180° wall between polar domains on the (10-10) plane of wurtzite Al0.741Zn0.130Ti0.130N, the zigzag inversion boundary IDB*, one random arrangement of 216 sites; LDA on r²SCAN+rVV10 geometries (remark: not checked against measurements); domain-wall energy: 202 mJ/m²; mean barrier for sideways motion of the flat domain wall by one step: 369 mJ/m²